DFT results

Zn2MgTe3 (P3m1), (11-20) face, 6.5 Å thin film by LDA → ionization energy 5.59 eV
ZnSnS2 (R3m), atomically thin sheet, 1L by GLLB-SC → harmonic mean of the directional hole effective masses 2.111 mₑ